| Compound | Space group | System | Functional | Remark | Result |
|---|---|---|---|---|---|
| ZnRhF6 | P-3 | - | optPBE-vdW | - | mean density of states in a window of roughly ±0.4 eV centred on E$_F$ 0.644 states/eV per atom; spin polarisation of the electronic states near the Fermi level -37.99 %; highest spin magnetic moment among all atomic sites 0.522 μ_B |
| NbHfN | P4/nmm, tetragonal | - | optB86b-vdW | - | mean density of states in a window of roughly ±0.2 eV centred on E$_F$ 0.526 states/eV per atom |
| Ba2SrCaSe3S | C2/m | C2/m order with 50% unlike pairs | N12 | - | calculated E$_g$ 2.02 eV |
| BiIn$_2$Au | R3m, rhombohedral | - | DFT-HSE06 | - | calculated E$_g$ 0.00 eV |
| CrVZr$_4$N$_6$ | C2/m, monoclinic | - | DFT-HSE06 | - | mean density of states in a window of roughly ±0.4 eV centred on E$_F$ 0.191 states/eV per atom; spin polarisation of the electronic states near the Fermi level -24.48 %; highest spin magnetic moment among all atomic sites 2.074 μ_B |
| Mo2V2FeCoGa2 | P-4m2 | on the lattice of Mo2Mn2FeCoGa2 | DFT-r2SCAN | doubtful | mean density of states in a window of roughly ±0.2 eV centred on E$_F$ 0.643 states/eV per atom; spin polarisation of the electronic states near the Fermi level -50.82 %; highest spin magnetic moment among all atomic sites 1.892 μ_B |
| Mg$_5$Sr | P6/mmm, hexagonal | - | SevenNet-l3i5 (machine-learned potential) | - | mean atomic volume 28.0 Å³/atom |
| Mn$_{12}$Ge$_5$ | R32, rhombohedral | - | BEEF-vdW | doubtful: it includes the strain energy of another functional's geometry | ΔH$_f$ -0.04 eV atom⁻¹ |